Computed values

crystal; system; theory; remark; C_Q (e²qQ/h) of ¹¹⁵In [MHz]; ηQ
amorphous InGaZnO4 generated with a cooling rate of 3 K/ps; "In atom (bonded to 5 O; to 6 O without the defect; 2.72 Å from the defect) at interstitial H (charge -1; as a hydroxyl; nearest metals Zn at 2.3 Å, Zn at 2.6 Å, Zn at 2.6 Å, In at 2.7 Å and Zn at 2.9 Å)"; r²SCAN; "such values missed their lab check, which had only other elements; a learned potential made the glass; metals trap two of the electrons, and in HSE06 such forms are almost never as stable as charge +1; includes a lasting rearrangement of the glass; the sign means little, as η is near 1"; 152; 0.91